First-principles data

## low-density amorphous InGaZnO$_4$ (4.75 g/cm³), O atom (bonded to 2 In and 2 Zn at 1.98 to 2.13 Å), undefected host, quenched structure no. 5
HSE06 on r2SCAN geometries results
remark: such values missed their lab check; a learned potential made the glass
quadrupole coupling C_Q of ¹⁷O: -2.78 MHz